First-principles data

According to optB88-vdW, Rb6H4IBr in C2/m, no. 12 has a formation energy of -0.9 eV/atom.
According to WC, BaZn2AgSi in I4mm, no. 107 has a density of states within about 0.2 eV of the Fermi level of 0.382 states/eV per atom.
According to TASK, lead hexafluorozirconate in Fm-3m, no. 225 has a mean electron effective mass of 2.69 m_e.
According to r²SCAN+SOC, Au4In7Pd in P-43m has a formation energy of -0.3 eV/atom.
At the TPSS level, L10 PtPd in P4/mmm shows a resistivity times mean free path, ρλ (in the basal plane) of 4.162 10⁻¹⁶ Ω m² and a resistivity times mean free path, ρλ (along c) of 4.460 10⁻¹⁶ Ω m².
According to DFT-LDA, RbPbSbBr4Cl2 in C2, no. 5 (remark: doubtful: it relaxed to a cell whose proportions differ from the given one's by over 8%) has a mean electron effective mass of 0.50 m_e.
At the PET-OMat-S (machine-learned potential) level, ordered Sn0.125Ge0.75Si0.125 in P3m1, no. 156 shows a lowest optical phonon at the zone centre (negative if imaginary) of 41.77 cm⁻¹.
At the PET-OMat-S (machine-learned potential) level, Ba4Sr2Te5S in Cm, no. 8 shows a shear modulus (Hill average) of 18.01 GPa, a Young's modulus (Hill average) of 45.26 GPa, a highest zone-centre vibration of the computed cell of 163.8 cm⁻¹, an energy of mixing from Ba2SrS3 and Ba2SrTe3 in the P-3m1 structure of 23.50 meV/atom, a Poisson's ratio (Hill average) of 0.256 and a longitudinal speed of sound in a polycrystal of 3.392 km/s.
According to MACE-MPA-0 (machine-learned potential), MgHfZnGa in Pmmm (+0.75% biaxial strain in the (010) plane) has a volume of 18 Å³/atom.
At the HSE06 hybrid DFT level, YAu2Ge2 in I4/mmm, no. 139 shows a formation energy of -0.5 eV/atom.
According to DFT (PBEsol), ScTl2InCl6 in R3, no. 146 (uniaxial [1-100] strain of +1.5%) has a lowest optical phonon at the zone centre (negative if imaginary) of 31.52 cm⁻¹, a mean electronic relative permittivity of 4.104 and a long-wavelength refractive index (mean over directions) of 2.026.
According to DFT (PBEsol), RbCdP in P4/nmm, no. 129 has an elastic Debye temperature of 212.3 K.